DFT results

HBr/Si(100) at a coverage of 1.7 HBr per nm² (starting from the clean p(2×2) buckled-dimer surface), recoil ejection of SiBr from the surface, kick along the outward normal to the group SiBr as a whole, which has 3 Si-Si bonds to the surface and whose Si lies 2.08 Å below the highest atom, 1.18 nm² cell at 0 K, one trajectory after a recoil of 18.89 eV; r²SCAN molecular dynamics; peak restoring force on the SiBr group 4.48 eV/Å; SiBr rise at max. force 1.12 Å; ejection angle from the surface normal as the SiBr clears the surface 8 degrees; in-plane centre-of-mass kinetic energy of the SiBr group as it comes free 0.16 eV; ro-vibrational KE of SiBr upon detachment from the surface 0.03 eV; substrate kinetic energy as SiBr escapes from the surface 0.71 eV